Relaxed structures from a DFT study of the aqueous cleavage of the Si-Si bond of Si(SiH3)2(OH)-SiH3 (a cluster model of silicon) by OH⁻; 6 further explicit waters

They can include metastable forms and fragments. Learned potentials proposed many of the starting structures.

The reactants' complex (23 H, 8 O and 4 Si atoms, charge -1, singlet), relaxed in B3LYP-D4 in a continuum of water:
35
pbc="F F F"
O -0.074 0.661 0.028
Si -1.605 0.655 0.565
Si -2.226 2.719 1.523
Si -3.169 0.206 -1.147
Si -1.966 -1.014 2.195
O 3.741 1.058 -0.071
O 3.133 -1.075 -1.791
O 1.499 2.731 -0.352
O 0.447 -0.514 -2.216
O 1.849 -0.362 1.571
O 2.177 -2.778 0.261
O -0.215 -2.98 -1.214
H 3.578 0.348 -0.734
H -3.614 2.666 2.063
H -2.174 3.828 0.529
H -1.321 3.095 2.646
H -4.563 0.345 -0.637
H -3.029 -1.176 -1.687
H -3.016 1.145 -2.295
H -1.127 -0.819 3.411
H -1.644 -2.365 1.649
H -3.391 -1.039 2.632
H 3.011 1.705 -0.211
H 2.941 -1.752 -1.103
H 2.231 -0.812 -2.087
H 0.844 1.987 -0.183
H 1.424 3.314 0.417
H 0.229 -0.002 -1.365
H 0.013 -0.043 -2.941
H 2.627 0.099 1.193
H 1.095 0.006 1.028
H 1.317 -2.92 -0.195
H 2.036 -1.963 0.803
H -0.978 -2.849 -0.63
H -0.08 -2.106 -1.655

The products' complex (23 H, 8 O and 4 Si atoms, charge -1, singlet), relaxed in B3LYP-D4 in a continuum of water:
35
pbc="F F F"
O -0.692 1.544 1.159
Si -1.453 0.578 0.127
Si -2.576 1.773 -1.575
Si -2.955 -0.827 1.304
Si -1.648 -3.075 -1.986
O -0.405 -0.401 -0.749
O 3.107 1.604 1.676
O 3.545 -0.292 -0.217
O 1.722 0.922 -1.991
O 1.307 2.912 0.023
O 1.372 -1.72 0.839
O 0.92 0.248 2.744
H 0.245 0.773 2.193
H -3.578 2.717 -1.002
H -3.31 0.879 -2.517
H -1.626 2.585 -2.39
H -3.816 -0.031 2.227
H -2.23 -1.824 2.145
H -3.876 -1.594 0.417
H -2.21 -4.336 -2.54
H -1.535 -3.22 -0.517
H -0.311 -2.855 -2.587
H -2.561 -1.962 -2.331
H 2.543 2.178 1.1
H 2.441 1.118 2.212
H 4.473 -0.555 -0.306
H 3.518 0.401 0.496
H 2.453 0.486 -1.501
H 0.92 0.459 -1.659
H 1.491 2.357 -0.765
H 0.529 2.447 0.455
H 0.204 -0.966 -0.204
H 2.201 -1.365 0.447
H 1.229 -1.151 1.63
H 0.563 0.193 3.643

An intermediate (23 H, 8 O and 4 Si atoms, charge -1, singlet), relaxed in B3LYP-D4 in a continuum of water:
35
pbc="F F F"
O -0.25 -0.637 -1.041
Si 0.908 0.574 -0.742
Si 0.342 2.765 -0.083
Si 0.512 1.25 -3.13
Si 3.191 0.294 -1.264
O 1.934 -2.627 1.333
O -1.099 0.169 2.491
O -3.271 1.206 1.047
O -2.841 0.049 -1.47
O -0.673 -2.949 0.403
O -2.249 -2.293 2.599
O 1.09 -0.085 0.979
H -0.362 -1.386 -0.405
H -1.047 3.117 -0.503
H 0.426 3.093 1.374
H 1.24 3.728 -0.786
H 0.958 0.218 -4.13
H -0.933 1.466 -3.494
H 1.18 2.505 -3.616
H 3.383 -0.971 -2.036
H 3.684 1.395 -2.144
H 4.141 0.212 -0.112
H 2.608 -2.819 0.664
H -0.836 0.656 3.286
H -0.268 0.072 1.942
H -3.148 0.827 0.148
H -2.499 0.877 1.557
H -1.883 -0.191 -1.373
H -2.858 0.7 -2.187
H -1.243 -2.785 1.19
H 0.238 -3.024 0.763
H -1.972 -2.768 3.397
H -1.843 -1.394 2.678
H 1.693 -1.671 1.191
H 1.747 0.429 1.474

An intermediate (23 H, 8 O and 4 Si atoms, charge -1, singlet), relaxed in B3LYP-D4 in a continuum of water:
35
pbc="F F F"
O 0.59 -0.765 -1.141
Si 0.685 0.88 -1.344
Si -0.329 1.293 -3.429
Si 2.922 1.598 -1.231
Si -3.26 1.775 -0.902
O 2.591 -0.082 2.616
O -1.519 -1.602 2.126
O -1.978 -1.679 -0.604
O 2.137 -1.95 0.629
O -0.122 1.695 -0.14
O -0.014 0.747 2.4
O 0.395 -3.538 2.06
H 1.55 -2.591 1.1
H -1.588 0.52 -3.6
H -0.627 2.739 -3.609
H 0.602 0.884 -4.519
H 3.769 0.837 -2.188
H 3.009 3.041 -1.586
H 3.487 1.422 0.134
H -4.385 2.149 0.056
H -3.774 0.375 -1.249
H -3.799 2.477 -2.141
H 2.709 -0.522 3.471
H -1.022 -0.764 2.261
H -1.759 -1.598 1.168
H -2.56 -0.936 -0.852
H -1.074 -1.382 -0.859
H 1.184 -1.209 -0.456
H 2.375 -1.292 1.326
H -0.055 1.152 1.495
H -1.136 1.795 -0.319
H -0.346 1.426 3.006
H 1.663 0.26 2.631
H 0.018 -4.286 1.573
H -0.339 -2.871 2.118
